Calculated properties

| Formula | Space group | System | Theory | Remark | Result |
|---|---|---|---|---|---|
| initially clean rutile TiO2(110) with 5.2 adsorbed HCl molecules per nm² | - | removal of one surface atom as TiCl4(g), 1.15 nm² slab cell | rev-vdW-DF2//r²SCAN+rVV10 | not checked against measurements; a rebuilt layer, which a real surface needn't reach; an upper bound; sensitive to the slab's thickness | removal energy (at the easiest site found, with any ligands taken from the surface) 3.38 eV |
| gas-phase reaction [AlHCl2]2 → 2 AlHCl2 | - | - | a collision-limit estimate on CCSD(T)//PBE0-D3(BJ) | not checked against measurements | log10 of an upper bound on the high-pressure rate constant in s⁻¹ (200 °C) 5.1; log10 of an upper bound on the high-pressure rate constant in s⁻¹ (300 °C) 7.4; log10 of an upper bound on the high-pressure rate constant in s⁻¹ (400 °C) 9.0 |
| the gas-phase reaction HfCpCl3 + Si(NH2)(OSiH3)3 → Hf(NHSi(OSiH3)3)Cl3 + CpH | - | second reactant: a molecular model of an amino group on oxide; surface modeled: silicon oxynitride | r²SCAN-D4//ωB97X-D3(BJ) | not checked against measurements; another of the model's groups binds in the highest saddle, which may lie too low | activation enthalpy at 298 K (from separated reactants, singlet path) 66.3 kJ/mol |
| Ti-site-substituted SrTiO3 in the perovskite structure (1 Hf per 4 f.u.) | - | stress-free, space group P1, pseudocubic axes a ≤ b ≤ c, single domain at 0 K and fixed strain | GGA-PBEsol | the same calculation in r2SCAN+rVV10 missed its lab check; seems to include a switch that may be irreversible; the cell is polar, so this may be a frozen ferroelectric's response; omits the quantum motion that keeps real SrTiO3 non-polar | permittivity between fields of ±1 MV/cm (along a) 171; polarization induced by 1 MV/cm (along a, in the stiffer sense) 6.86 μC/cm²; energy density stored at 1 MV/cm (along a, in the stiffer sense) 3.06 J/cm³; polarization induced by 1 MV/cm (along a, in the softer sense) 23.27 μC/cm²; energy density stored at 1 MV/cm (along a, in the softer sense) 4.28 J/cm³ |
| amorphous oxide of In and Ga in the atomic ratio 1:1 | - | O atom (bonded to 3 In; 3.07 Å from the defect) at an O vacancy holding one H (charge -1; as H on metal; the missing O was bonded to 1 In and 2 Ga; nearest metals In at 1.5 Å, Ga at 1.7 Å, Ga at 2.7 Å, Ga at 3.5 Å and In at 3.7 Å) | r²SCAN | not checked against measurements; a learned potential made the glass; metals trap two of the electrons, and in HSE06 such forms are almost never as stable as charge +1; without the cell's charged background, about 0.2 eV higher per unit of positive charge; with the core hole its sign may differ | initial-state O 1s binding-energy shift (relative to its element's mean in the defect-free film) -0.59 eV; initial-state O 1s binding-energy shift (relative to the same atom without the defect) 0.03 eV |
| neutral Ti atom interacting with a neutral In atom in vacuum | - | vs. Ecm, classical scattering on the repulsive part of V(r), lowest state found | scalar-relativistic r²SCAN | not checked against measurements | momentum-transfer cross section (at 100 eV) 4.47 Å²; momentum-transfer cross section (at 300 eV) 2.67 Å²; momentum-transfer cross section (at 1000 eV) 1.41 Å²; momentum-transfer cross section (at 3000 eV) 0.726 Å² |
| rock-salt MgO | - | (001) film at +1% biaxial strain, space group I4/mmm, pseudocubic axes a ≤ b, single domain at 0 K and fixed strain | r²SCAN+rVV10 with PBEsol's Born charges and ε∞ | not checked against measurements; r2SCAN+rVV10 misses the rise in permittivity seen in real (Be,Mg)O films | mean static permittivity 9.93; static permittivity normal to the film 8.68; static permittivity along a 10.5; static permittivity along b 10.5; static permittivity along c 8.68 |
| *AlHF2 → *AlHF + *F over W(110) | - | - | RPBE//rev-vdW-DF2 | this method puts whole depositions too far uphill | reaction energy (each species adsorbed separately) 0.36 eV |
| neutral B atom interacting with a neutral Hf atom in vacuum | - | head-on approach along the lowest potential curve found, at the stated c.m. energy | scalar-relativistic ωB97M-V | not checked against measurements; lacks spin-orbit coupling, which matters here | distance of closest approach (at 1 eV) 1.557 Å; distance of closest approach (at 3 eV) 1.454 Å; distance of closest approach (at 10 eV) 1.263 Å; distance of closest approach (at 30 eV) 1.049 Å; distance of closest approach (at 100 eV) 0.818 Å; distance of closest approach (at 300 eV) 0.609 Å |
| YAlSi | Cmcm | after r2SCAN structural relaxation, unit cell with a < c < b | r²SCAN with spin–orbit coupling | - | product ρλ of resistivity and mean free path (constant mean free path, along a) 13.3 ×10⁻¹⁶ Ω m²; product ρλ of resistivity and mean free path (constant mean free path, along b) 34.4 ×10⁻¹⁶ Ω m²; product ρλ of resistivity and mean free path (constant mean free path, along c) 20.4 ×10⁻¹⁶ Ω m²; product ρλ of resistivity and mean free path (constant mean free path, from the conductivity's mean over directions) 19.5 ×10⁻¹⁶ Ω m² |
| H-covered Ge(100) at 3.1 H atoms/nm², starting from the clean p(2×2) buckled-dimer surface | - | reaction 1/2 H2(g) → H(surface), 1.28 nm² slab cell | RPA@PBEsol//r²SCAN+rVV10 | r2SCAN+rVV10 missed its lab check on metals | mean reaction energy (from zero up to this coverage) -0.52 eV |
| Al8Mo3 | C2/m | (011) top surface, current along [100], single crystal with fully diffuse surfaces | r²SCAN + a Boltzmann size-effect model | not checked against measurements; its bulk resistivity comes from a calculation that missed its lab check; it has a gap in HSE06, so may be no metal | thin-film resistivity at 295 K (5 nm thick) 547 μΩ cm; thin-film resistivity at 295 K (10 nm thick) 386 μΩ cm; thin-film resistivity at 295 K (20 nm thick) 290 μΩ cm |
| gaseous ZrCl3(NHtBu) | - | name: (tert-butylamido)trichlorozirconium | binary-encounter-Bethe (BEB) theory on Hartree-Fock orbitals with an ωB97M-V threshold | not checked against measurements; Hartree-Fock's electronic state may differ from DFT's | peak total electron-impact ionization cross section 24.7 Å²; electron energy at the peak of the ionization cross section 76 eV |
| Ru2Al3 | I4/mmm | interstitial O, another low site, O next to 2 Al and 4 Ru, 1.54 Å from the nearest ideal Al site | RPBE on rescaled r²SCAN geometries | not checked against measurements | relative energy (above r2SCAN's most stable site, which has O next to 3 Al and 1 Ru; without zero-point energy) 0.32 eV |
| β-silicon nitride | - | titanium at an interstitial site, charge +1, spin 3/2, about S6 symmetry, nucleus: N with 3 Si at 1.73 to 1.74 Å, 3.28 Å from the atom with the most spin, mean of 6 alike | PBEsol on HSE06 geometries | - | isotropic ¹⁴N hyperfine coupling a 2.06 MHz; axial ¹⁴N hyperfine coupling b (A∥ = a + 2b) 0.32 MHz; quadrupole coupling eQVzz/h of ¹⁴N -2.14 MHz; net spin on the atom (in its Voronoi cell) 0.030 electrons |
| V_O in low-density a-InGaZnO4 (4.75 g/cm³) | - | structure 2, 168 atoms per cell, EF = EC, μ = ½E(O2) | DD-PBE0 | a learned potential made the glass; not checked against measurements | formation energy at the most stable site (charge +2) 4.49 eV; formation energy at the most stable site (charge 0) 2.62 eV |
| free-standing wz-GaN(10-10) (bulk space group P6_3mc, thickness of 6 cation layers) | - | double-sided adsorption, 1 NH3 per side per (2×1) cell of 33 Å² | r²SCAN+rVV10 | not checked against measurements | mean cation Bader charge in cation layer 1 (counted from the surface, mean of both faces) 1.61 e; mean cation Bader charge in cation layer 2 (counted from the surface, mean of both faces) 1.62 e; mean cation Bader charge in cation layer 3 (counted from the surface, mean of both faces) 1.62 e |
| CH3C(O)OOH + SiHF(SiH3)2 → CH3COOH + SiF(OH)(SiH3)2 (in water) | - | purely implicit solvation in pure water, undissociated molecules at 1 M | LC-ωPBE-D3(BJ)/SMD//B3LYP-D4 | checked against only a few measurements | Gibbs energy of reaction at 25 °C -437.2 kJ/mol |
| theta-alumina | - | aluminum vacancy, charge +2, spin 3/2, on the Al site with 4 O at a mean 1.77 Å, about C1 symmetry, nucleus: Al with 6 O at 1.78 to 2.10 Å, part of the defect, 3.49 Å from the atom with the most spin | DD-PBE0 on HSE06 geometries | a lower, rearranged state exists; the state is in doubt; the ground state is unsure | quadrupole coupling eQVzz/h of ²⁷Al -10.4 MHz; net spin on the atom (in its Voronoi cell) -0.013 electrons |
| reaction MoO2(acac)2* → MoO2(CH3C(O)CC(CH3)O)(acac)* + H* on Mo(110) precovered with 11.4 Si per nm² | - | 1.75 nm² cell, acac: acetylacetonate | harmonic transition-state theory on r²SCAN+rVV10//rev-vdW-DF2 | the same calculation in rev-vdW-DF2 missed its lab check on clean surfaces' barriers; the barrier may be too high, as the path starts above the reactants' lowest state; may be too fast, as any rise to the separated fragments isn't counted | log10 of the forward rate constant in s⁻¹ (200 °C) -9.2; log10 of the forward rate constant in s⁻¹ (300 °C) -6.1; log10 of the forward rate constant in s⁻¹ (400 °C) -4.0; log10 of the reaction probability per collision from the gas (300 °C) 0.0 |
| NH2 adsorbed on the clean Cu(111) surface | - | adsorbed as the whole molecule, 1.14 per square nanometre | RPBE | the same calculation in r2SCAN+rVV10 missed its lab check | adsorption energy (negative if bound) -1.98 eV |
| Si0.5Ge0.5(100) 2×1 with a single F bonded to each dimer atom | - | etch step F2(g) → F (on a further Ge) + F (on a further Si), with the surface's Si-Ge and Ge-F parted (the first reaction of F2 near the Si-Si back bond of (*Si)SiF3; once the site has reacted with 2 F2), reactant-state bonds at one Si centre: r(Si–Si) = 2.34/2.36/2.38 Å, r(Si–Ge) = 2.40 Å, cell area = 1.22 nm² | rev-vdW-DF2//r²SCAN+rVV10 | r2SCAN+rVV10 missed its lab check on barriers; another bond may react more easily; one random arrangement of the alloy; the saddle may be that of another motion | activation barrier (from the adsorbed state) 0.06 eV; transition-state energy (relative to the separated reactants) -0.08 eV; reverse barrier 5.65 eV; overall barrier (largest rise from any state to a later one) 0.06 eV |
| B_Al defect 2.2 Å beneath the Al/Rh-terminated (110) surface of RhAl | - | - | rev-vdW-DF2 | this method missed its lab check on pure metals | substitution energy (B taken from gaseous BH3 minus 3/2 H2, Al returned to solid Al) 1.44 eV; segregation energy (from the like site 4.3 Å deep, negative if this site is favored) -0.29 eV |
| a-Al2O3 on bixbyite-type In2O3(001) | - | O atom (bonded to 1 Al at 1.73 Å and 2 In at 2.16 to 2.23 Å; 0.2 Å into the amorphous Al2O3 from the interface) in a stack | PBEsol ΔSCF on HSE06 geometries | atoms' shifts narrowly missed their lab check; one small model of the interface; includes this model's interface dipole | core-level O 1s binding-energy shift (relative to the mean line inside the bixbyite In2O3) -0.21 eV; initial-state part of the O 1s shift (relative to the mean line inside the bixbyite In2O3) -0.79 eV; final-state (screening) part of the O 1s shift (relative to the mean line inside the bixbyite In2O3) 0.58 eV |
| bare monoclinic HfO2(-111) | - | reaction AlMe3 → AlMe2* + Me* (dissociative adsorption), 1.31 nm² cell | r²SCAN+rVV10 | - | zero-point correction to the activation barrier (from the adsorbed state) -0.03 eV; zero-point correction to the transition-state energy (relative to the separated reactants) 0.00 eV; zero-point correction to the adsorption energy before reaction 0.03 eV; zero-point correction to the reaction energy (from the separated reactants to the product) 0.02 eV |
| ring-C6 adsorbed on Al/Ir-terminated IrAl(110) | - | ring-C6: a ring of bare carbon atoms | RPBE//rev-vdW-DF2 | the same calculation in rev-vdW-DF2 missed its lab check | formation energy (against CH4(g) and H2(g)) 14.16 eV |
| conversion of aqueous [Ca(H2O)9]²⁺ to [Ca(OH)(H2O)6]⁺ and H⁺ accompanied by loss of 2 H2O molecules | - | - | r²SCAN-D4/SMD//B3LYP-D4 with no outer waters and a literature proton hydration energy | the same calculation in ωB97M-V/SMD missed its lab check; the method's mean absolute error on like measurements is 4.0 log units | pKa at 25 °C 11.1 |
| one sodium atom on an unsupported 1H-NbS2 monolayer with a pair of sulfur vacancies stacked directly above one another in the two faces | - | transition-state structure for through-plane migration across the sheet | rev-vdW-DF2 | - | deformation energy of the sheet 2.25 eV |
| monoclinic gallium oxide | - | titanium at an interstitial site | r²SCAN | - | Bader charge of the Ti atom (defect charge +4) 2.34 e; Bader charge of the Ti atom (defect charge +3) 2.00 e; Bader charge of the Ti atom (defect charge +2) 1.94 e |
| amorphous In-Zn oxide (In:Zn = 1:2) | - | O atom (neighbours Zn at 1.89 Å (which has 2 O), Zn at 1.99 Å (4 O), Zn at 2.06 Å (4 O), In at 2.11 Å (5 O); 2.77 Å from the defect) at an O vacancy holding one H (charge 0; as H on metal; the missing O was bonded to 1 In and 3 Zn; nearest metals Zn at 2.0 Å, Zn at 2.2 Å, Zn at 2.3 Å, In at 2.4 Å and Zn at 2.7 Å) | r²SCAN | not checked against measurements; a learned potential made the glass; it may ionize in a larger cell; this form is never the stable one in HSE06 | isotropic ¹⁷O hyperfine coupling -66.2 MHz; principal ¹⁷O hyperfine value (smallest in size) -51.7 MHz; principal ¹⁷O hyperfine value (middle in size) -52.1 MHz; principal ¹⁷O hyperfine value (largest in size) -94.8 MHz |
| F⁺ fragment ion production via e⁻ + PHF → PH + F⁺ + 2e⁻ in the gas phase | - | - | CCSD(T)//ωB97X-D3(BJ) | not checked against measurements | thermochemical threshold energy at 0 K 21.96 eV |
| aqueous Si(OH)F2-OSiH3 + F⁻ reaction (Si–O cleavage, SiO2 cluster model) | - | 2 added explicit waters, c(etchant) = 1 mol/L, along the associative path | LC-ωPBE-D3(BJ)/SMD//B3LYP-D4 | this method missed its lab check; the change with temperature is unreliable | log10 of the Eyring rate per bond in s⁻¹ (80 °C, 1 mol/L of etchant) 2.2 |